{"compound": "CoAl(001)/BaTiO₃(001)/CoAl(001) capacitor (P4mm film, Co-terminated electrodes) under short-circuit boundary conditions", "system": "film: 17 cation layers, termination: TiO₂, electrodes: CoAl (CsCl prototype) strained to the film, model: abrupt single-domain", "method": "PBEsol in Quantum ESPRESSO on r2SCAN+rVV10 geometries", "remark": "not checked against measurements; carriers spilled into the film in r2SCAN+rVV10, so barriers and fields reflect a pinned band edge, not the interface", "out-of-plane internal field E_int in the film (positive if parallel to the polarization) [MV/cm]": -1.9}
{"compound": "α-cristobalite SiO2(101) with 4.9 single silanols per nm²", "system": "band of the Si-O stretch of OH bonded to Si (mixed with the bend of OH bonded to Si; motion of the slab's own bonds; the higher in wavenumber of 2 such; one mode per cell) at the reacting site after the step O-HfCl2(OH)* + H2O → O-HfCl(OH)2* + HCl (earlier: HfCl4 binds at O-H and loses Cl as HCl, then H2O replaces the grafted group's Cl with OH, releasing HCl), 1.6 nm² cell", "method": "rev-vdW-DF2", "remark": "the product may have lower forms", "mean length of the bonds involved in the stretch [Å]": 1.628}
{"compound": "orthorhombic HfO₂", "space_group": "Pca2₁", "system": "nitrogen-for-oxygen substitution, charge +1, at a 3-fold site of O, C1 symmetry, local vibrational mode: the only one", "method": "PBEsol at r2SCAN's lattice", "remark": "its lab check passed, but had no case like this; may lie within the host's longitudinal optical band", "wave number within the harmonic approximation [cm⁻¹]": 804}
{"compound": "clean GaP(110)", "system": "etch step (*P)2(*PH)GaBr → the surface without it + GaBr(g) (GaBr leaving; once the site has reacted with 1 HBr), periodic surface cell, 1.25 nm² in area", "method": "rev-vdW-DF2//r2SCAN+rVV10", "remark": "not checked against measurements; a spin crossing wasn't calculated; it's only for a move to another site; the saddle may be that of another motion", "overall barrier including desorption (largest rise from any state to a later one) [eV]": 2.65}
{"compound": "the aqueous cleavage of the Si-H bond of Si(SiH3)3-H (a cluster model of silicon) by HF2⁻", "system": "4 further explicit waters, etchant at 1 mol/L, associative path", "method": "PBE0-D3(BJ)/SMD//B3LYP-D4", "remark": "this method missed its lab check", "G(reactant complex) − G(separated reactants) at 25 °C [kJ/mol]": 33.9, "ΔG‡(TS1) relative to separated reactants (Si–F formation + 2 H transfers, 25 °C) [kJ/mol]": 70.6, "Gibbs free energy of the intermediate (adduct) relative to the separated reactants at 25 °C [kJ/mol]": 65.9, "ΔG_TS2 (Si-H breaking + H transfer, T = 25 °C, relative to the free reactants) [kJ/mol]": 88.7, "Gibbs energy ΔG of the post-reactive complex relative to the reactants at infinite separation (25 °C) [kJ/mol]": -7.8}
{"compound": "Pbcn Hf₀.₅Zr₀.₅O₂ (111) slab in vacuum (5 cation layers)", "system": "hkl relative to a 4.9 Å × 5.7 Å × 5.2 Å cell, alternating Hf and Zr cation planes, each surface covered with 2 H₂O per 48 Å² cell", "method": "PBEsol on r2SCAN+rVV10 geometries", "remark": "the same calculation in r2SCAN+rVV10 missed its lab check; the bare film is only metastable; it may have no barrier to the lower form; only metastable", "ΔE per adsorbed H₂O with respect to the clean film (negative when adsorption is favored) [eV]": -1.734}
{"compound": "amorphous indium-zinc oxide (2:1 In:Zn)", "system": "In atom (neighbours O at 2.05, 2.14, 2.15 and 2.22 Å; nearest metal Zn at 2.91 Å; 2.17 Å from the defect) with the most spin in its sphere at an O vacancy with one H 3.1 Å away (charge 0; as H on metal; the missing O was bonded to 3 In and 1 Zn; the metals nearest to the vacant site are In at 1.8 Å, In at 2.2 Å, In at 2.2 Å, In at 3.4 Å and In at 3.5 Å)", "method": "LAK on r2SCAN geometries", "remark": "a learned potential made the glass; the structure isn't a minimum in HSE06; this form is never the stable one in HSE06", "s-orbital spin population in the atom's PAW sphere [electrons]": 0.032, "p spin population ρp inside the atom's PAW sphere [electrons]": 0.073, "spin-up minus spin-down d occupation in the atom's PAW sphere [electrons]": 0.010}
{"compound": "amorphous In-Ga oxide (In:Ga = 3:1)", "system": "Ga atom (bonded to 4 O; 2.34 Å from the defect) at interstitial H (charge -1; as a hydroxyl; nearest metals Ga at 2.3 Å, In at 2.6 Å, In at 2.8 Å, Ga at 3.0 Å and In at 3.3 Å)", "method": "HSE06 on r2SCAN geometries", "remark": "such values missed their lab check; a learned potential made the glass; the structure isn't a minimum in HSE06; it may ionize in a larger cell; metals trap two of the electrons, and in HSE06 such forms are almost never as stable as charge +1; includes a lasting rearrangement of the glass", "quadrupole interaction constant C_Q of the ⁷¹Ga nucleus [MHz]": -13.7}
{"compound": "c-BAs", "system": "diffusion of the Ge(B)-V(B) complex, path: the lowest for long-range travel, charge -2", "method": "HSE", "remark": "not checked against measurements", "lowest principal value of the elastic dipole difference, saddle point minus orientation-averaged ground state (positive = expansive) [eV]": -4.2, "intermediate principal component of the activation elastic dipole, saddle point minus orientation-averaged ground state (positive if it expands the crystal) [eV]": 1.3, "ΔP_max, largest principal elastic dipole of the transition state after subtracting the orientation-averaged ground-state dipole (positive for dilatation of the crystal) [eV]": 9.4}
{"compound": "cubic Ir", "space_group": "Fm-3m", "system": "Ru impurity on the (111) surface, Ru dopant occupying a surface Ir lattice site at the step foot, one dopant per 8.1 Å step length, non-reconstructed (332) vicinal slab, 12.5 Å terraces, close-packed B-step with a triangular microfacet", "method": "GGA-PBEsol", "Ru magnetic moment [μ_B]": 0.0}
{"compound": "the aqueous cleavage of the Si-Ge bond of SiH2(OH)-GeH3 (a cluster model of SiGe) by acid hydrolysis with H3O⁺", "system": "3 further explicit waters, etchant at 1 mol/L, direct path with no adduct", "method": "ωB97M-V/SMD//B3LYP-D4", "remark": "this method missed its lab check; probably too high, as the hydronium must stay beside the bond", "G(reactant complex) − G(separated reactants) at 25 °C [kJ/mol]": 31.1, "relative free energy of the first TS at 25 °C (Si–O formation, Si–Ge rupture and H transfer, separated reactants taken as zero) [kJ/mol]": 129.7, "relative free energy of the post-cleavage intermediate carrying a new group on its center (25 °C, sum of isolated reactants set to zero) [kJ/mol]": 114.2, "Gibbs energy ΔG of the post-reactive complex relative to the reactants at infinite separation (25 °C) [kJ/mol]": -49.6}
{"compound": "amorphous multicomponent oxide with In, Ga and Zn cations in a mole ratio of 4:1:1", "system": "O atom (bonded to 3 In and 1 Zn; 2.79 Å from the defect) at interstitial H (charge -1; as a hydroxyl; nearest metals In at 2.6 Å, In at 2.7 Å, In at 2.7 Å, In at 2.7 Å and In at 2.7 Å)", "method": "r²SCAN", "remark": "such values missed their lab check; a learned potential made the glass; the structure isn't a minimum in HSE06; it may ionize in a larger cell; metals trap two of the electrons, and in HSE06 such forms are almost never as stable as charge +1", "¹⁷O C_Q [MHz]": 1.74, "asymmetry parameter η of the electric field gradient tensor": 0.87}
{"compound": "otherwise clean Ge(111)-2×2 with adatoms", "system": "reaction H* + H* → H2(g) (recombinative desorption) at an adatom and the nearest rest atom (Ge-H and Sn-H), slab model with a 1.66 nm² lateral cell", "method": "transition-state theory on RPBE//r2SCAN+rVV10", "remark": "r2SCAN+rVV10 missed its lab check on barriers", "log10(k/s⁻¹) at 300 °C": 4.5, "log10(k/s⁻¹) at 400 °C": 5.8, "log10(k/s⁻¹) at 500 °C": 6.7}
{"compound": "H-terminated Si(110) (apart from the reaction site)", "system": "gain peak (mostly the Si-H stretch of SiH2 bonded to Ge and Si) in the infrared difference spectrum (after less before, reacting groups only, field normal to the surface, 20 cm-1 line width) of the step Si2H6(g) → Si2H5* + H* (at two bonded surface atoms (bare Si and bare Ge)), computational cell 1.3 nm² in area", "method": "r2SCAN+rVV10", "remark": "not checked against measurements; the product may have lower forms", "gain in integrated IR intensity per cell, taken as that of one line of matching height [km/mol]": 11}
{"compound": "ZrO₂ (polar orthorhombic Pca2₁) doped with Mg on 6.25% of the cation sublattice and charge-balanced by vacancies on 3.12% of O sites", "system": "(001) film, 0% biaxial strain, Zr₃₀Mg₂O₆₂ SQS cell, homogeneous polarization switching via the tetragonal phase", "method": "r2SCAN+rVV10", "remark": "this method missed its lab check; the polar phase is strongly distorted; probably an upper bound; real films switch at far lower fields", "forward intrinsic coercive field (maximum-slope estimate from the switching path) [MV/cm]": 4.2, "intrinsic Ec from the steepest slope of the path (backward) [MV/cm]": 5.0}
{"compound": "uncoated θ-TaN(0001) whose outermost layer is Ta", "system": "ordered monolayer of the thiol C12H26S (R-SH → RS* + ½ H2, R = dodecyl)", "method": "BEEF-vdW on rev-vdW-DF2 geometries", "remark": "this kind of calculation missed its lab check", "grafting density σ with minimum energy per molecule (σ = 3.84, 4.48 or 5.38) [molecules/nm²]": 3.84}
{"compound": "beta-Si₃N₄", "system": "pair made of an aluminum-for-silicon substitution and a carbon-for-silicon substitution, spin magnetic moments of 0 and 1 μB in charge states -1 and -2, respectively", "method": "HSE", "remark": "the pair isn't bound at some charges; from an extrapolated curve; such values missed their lab check", "Franck–Condon shift dFC in charge state -2, from the geometry of charge state -1 [eV]": 2.09, "Huang-Rhys parameter for charge state -2, from the relaxed geometry of charge state -1": 49}
{"compound": "Si–N bond cleavage in Si(OH)₃-NHSiH₃ (silicon nitride cluster model) via acid hydrolysis with aqueous H₃O⁺", "system": "1 additional explicit water molecule(s), etchant 1 mol/L, associative pathway", "method": "LC-ωPBE-D3(BJ)/SMD//B3LYP-D4", "remark": "this method missed its lab check; the change with temperature is unreliable; with so few waters the barrier may be far off; ωB97M-V's Si-N barriers are far below those from measured etch rates", "per-bond log10 TST rate (rate in s⁻¹) for 1 M etchant at T = 80 °C": 7.8, "per-bond log10 TST rate (rate in s⁻¹) for 1 M etchant at T = 160 °C": 7.4}
{"compound": "the reaction Mo(C6H6)(CO)* → Mo(CO)* + C6H6* on Mo(110)", "method": "harmonic transition-state theory on optB88-vdW//rev-vdW-DF2", "remark": "the same calculation in rev-vdW-DF2 missed its lab check on barriers; an adsorbate's ring lies on the surface, and has nearly left its metal; close to its periodic image, so may depend on the cell's size", "log10 of the forward rate constant in s⁻¹ at 200 °C": 5.9, "log10 of the forward rate constant in s⁻¹ at 300 °C": 7.2, "log10 of the forward rate constant in s⁻¹ at 400 °C": 8.1}
{"compound": "F interstitial in amorphous Ga-Zn-O (Ga:Zn = 2:1)", "system": "site where it relaxes to a fluoride ion in charge state -1, d(F–Zn) = 2.01, 2.20 Å, d(F–Ga) = 2.07 Å, EF = E_CBM, μ_F = ½E(F₂)", "method": "HSE06 (relaxed in HSE06)", "remark": "a learned potential made the glass; not checked against measurements; one site in one model; includes a lasting rearrangement of the glass", "E_form, charge state -1 [eV]": -3.54}
{"compound": "vacant O site in amorphous In–W oxide (In:W = 5:1)", "system": "average over sites", "method": "HISS + transition-state theory with r2SCAN prefactors", "remark": "a learned potential made the glass; not checked against measurements; only 12 of 24 sites gave a value; in r2SCAN it would probably ionise first at most sites; a larger cell would probably lower r2SCAN's barrier at some sites", "log10(rate/s⁻¹) at T = 100 °C, vacancy migration by the lowest-barrier single hop, charge 0": -8.8, "log10(rate/s⁻¹) at T = 250 °C, vacancy migration by the lowest-barrier single hop, charge 0": -2.3, "log10(rate/s⁻¹) at T = 400 °C, vacancy migration by the lowest-barrier single hop, charge 0": 1.3}
{"compound": "gaseous Ga(NMe2)", "system": "name: (dimethylamido)gallium", "method": "G0W0@ωB97X-D3(BJ)//ωB97X-D3(BJ)", "binding energy of occupied level 1, counted from the highest, with levels of like energy grouped [eV]": 8.2}
{"compound": "(0001) face of bare ruthenium", "system": "ordered monolayer of the phosphonic acid C12H11O3P (R-PO(OH)2 → RPO3H* + ½ H2, R = biphenyl-4-yl), 3.97 molecules per square nanometre, with 2 in the computational cell", "method": "rev-vdW-DF2", "mean count of surface attachment bonds [per molecule]": 2.5}
{"compound": "neutral Os atom interacting with a neutral Tl atom in vacuum", "system": "collision: head-on, energy: CM frame, electronic state: lowest found", "method": "scalar-relativistic MP2", "remark": "not checked against measurements; lacks spin-orbit coupling, which matters here", "apsis of the collision at 100 eV [Å]": 1.290}